Computed values

We ran DFT-HSE06 on the CoNi2Sn4(110) surface [C2/m, #12] (7.6 Å thick film) (remark: doubtful: it includes the strain energy of another functional's geometry) and found that its surface energy is 1.29 J/m2.
When the Rh5Ge3(100) surface [Pbam, #55] (10.8 Å thick film) is calculated with DFT-PBEsol, the surface energy is 1.73 J/m2.
We ran DFT-HSE06 on the MoSi3C4(010) surface [Cm, #8] (6.1 Å thick film) (remark: doubtful: it includes the strain energy of another functional's geometry) and found that its surface energy is 2.18 J/m2.
When the Co2Pt2Cu(110) surface [Imm2, #44] (4.3 Å thick film) is calculated with DFT-HSE06 (remark: doubtful: it includes the strain energy of another functional's geometry), the surface energy is 1.43 J/m2.